First-principles data

Compound; Symmetry; Method; Mass density [g/cm^3]; Formation energy ΔEcp relative to the most competing phases [meV/atom]; Atomisation energy per atom [eV per atom]; DOS at the Fermi level [per eV per atom]
rhombohedral Hf4CS; R3m; r²SCAN; 11.87; 29; 6.97; 0.29
ReMnIr2; Pmm2; r²SCAN; 18.59; 114; 6.53; 0.63